First-principles data

| formula | symmetry | case | theory | remark | result |
|---|---|---|---|---|---|
| Ag2Zn3Ga2 | C2/m | (100) surface, 8.6 Å film | LDA | doubtful | density of states within about 0.2 eV of the Fermi level 0.322 states/eV per atom |
| HfNb2N | P4/nmm | (100)-oriented surface, 4.9 Å film | r2SCAN | - | mean distance to the nearest neighbour 2.251 Å; distance between the film's outermost nuclei 3.161 Å; shortest distance between two atoms 2.003 Å |
| Hf2Nb3C2N3 | C2/m | (100)-oriented surface, 13.8 Å film | optB88-vdW | doubtful: it includes the strain energy of another functional's geometry | surface energy 3.92 J/m² |
| G-phase MnAl12 | - | Mn-site Zn, 1 in 4 | r2SCAN | - | substitution energy 2.27 eV |